First-principles data

At the DFT-r2SCAN level, the Zn-In-Ga-Al compound ZnInGaAl₂ (I4mm) shows a net magnetic moment μ of 0.00 μB per atom.
According to DFT-r2SCAN, LiRhSeS (P3m1) has a net magnetic moment μ of 0.00 μB per atom.